Cu [Fm-3m], freestanding (110) thin film (t = 0.76 nm), slab of 6 atomic layers, ordered H adlayer (5.5 atoms/nm²) on the top surface
functional: RPBE on rescaled r2SCAN geometries
electronic density of states D(EF) per atom of the conducting material: 0.257 states/(eV atom)

C [Fd-3m], Cu on C's site, charge -1, 2 unpaired electrons
functional: HSE06
remark: rough, as its spin state depends on the k-points
nearest-neighbor Cu–C distance: 1.75 angstrom
Cu–C stretching force constant for the nearest C atom: 25.7 eV/Å²
d(Cu–C) for the 2nd–4th nearest C atoms: 1.78 angstrom
k_stretch(Cu–C) for the 2nd–4th closest C atoms to Cu: 20.3 eV/Å²

amorphous multicomponent oxide with In, Ga and Zn cations in a mole ratio of 2:3:1, O atom (bonded to 1 In, 1 Ga and 2 Zn at 1.88 to 2.28 Å), quenched structure 1, no defects
functional: LAK on r2SCAN geometries
remark: such values missed their lab check; a learned potential made the glass
C_Q (e²qQ/h) of ¹⁷O: 4.08 MHz

ZnO:Ti (P63mc, [Ti] = 2.6×10²¹ cm⁻³, 6.25% of Zn sites), periodically doped with neutral impurities, r2SCAN cell parameters from before doping, excluding SOC
functional: r2SCAN
remark: not checked against measurements
total magnetization per dopant atom: 0.92 μ_B
local spin moment m_Ti: 0.81 μ_B
moment carried by the atoms neighbouring titanium: -0.03 μ_B